First-principles data

diamond (carbon), at 12 GPa | GGA-PBEsol | cell parameter a: 3.524 Å | crystallographic density Dx: 3.647 g/cc | mean nearest-neighbor separation: 1.526 Å | min. C–1NN distance: 1.526 Å | maximum first-shell C–neighbour separation r_max: 1.526 Å | change in cell volume: -2.516 % [measured: C (cubic, Fd-3m) at ambient pressure: a = 3.57 Å (298 K), density 3.51 g/cm³]
B2 rhodium aluminide (Pm-3m) | r²SCAN | direction-averaged Drude plasma frequency: 4.983 eV | bulk resistivity × MFP, directional mean: 17.35 10⁻¹⁶ Ω m²
ordered Na0.25Li1.75Se (P-43m) | LDA | atomic volume: 18.1 Å^3/atom
ZnSiN2 (R3m), -1.5% biaxial strain in the (0001) plane | PBE+D3(BJ) | CBM effective mass: 0.24 m0